ferroelectric orthorhombic hafnia, complex of Si on the Hf site and Ti on the Hf site (Si_{Hf}–Ti_{Hf}), charge -3, spin 3/2, about C1 symmetry, nucleus: Ti with 7 O at 2.19 to 2.40 Å, part of the defect and with the most spin; r2SCAN on HSE06 geometries (remark: a state with opposed spins is lower; the ground state is unsure; the electron may be partly the host's own); integrated spin magnetization in the atom's Voronoi volume: 1.600 electrons
4H-SiC (P63mc), Cl on C's site next to interstitial F, 4H polytype, charge +1, spin 1/2, on the hexagonal site of C, about C1 symmetry, nucleus: Si with 4 C at 1.88 to 1.90 Å and 1 Si at 2.63 Å, 2.63 Å from the atom with the most spin; hybrid DFT (HSE06); integrated spin magnetization in the atom's Voronoi volume: 0.054 electrons; site-projected net spin of s character (PAW sphere): 0.004 electrons; integrated p spin density inside the atomic PAW sphere: 0.003 electrons; Nd↑ − Nd↓ in the atom's PAW sphere: 0.013 electrons